Formula; Symmetry; Theory; Total (electronic + ionic) dielectric constant
MgB2C2; Cmce; r2SCAN meta-GGA; 12.8